compound  symmetry  theory  result
Al4 C4 Th1  I4/m  r2SCAN  density 5.72 g/cm³; energy above competing phases -28 meV/atom; cohesive energy 5.97 eV/atom
Nb7 V1  I4/mmm  r2SCAN  density 8.26 g/cm³; energy above competing phases 31 meV/atom; cohesive energy 6.19 eV/atom; states at Fermi level 1.25 per eV per atom